crystal  case  theory  remark  C_Q(¹¹⁵In) [MHz]  asymmetry parameter of the nuclear quadrupole interaction
amorphous InGaZnO₄ cooled from the melt at 3 K/ps  In atom (bonded to 5 O; 2.62 Å from the defect) at an O vacancy (charge +2; the missing O was bonded to 3 In and 1 Zn; nearest metals In at 2.2 Å, In at 2.3 Å, In at 2.6 Å, Zn at 2.7 Å and Ga at 3.1 Å)  r2SCAN  such values missed their lab check, which had only other elements; a learned potential made the glass  159  0.89